First-principles data

We ran rev-vdW-DF2 on a Ti atom occupying a Si lattice site in 1T-silicon ditelluride in P-3m1, no. 164 (site fraction 1/9) and found that its density of states within about 0.4 eV of the Fermi level is 0.540 states/eV per atom.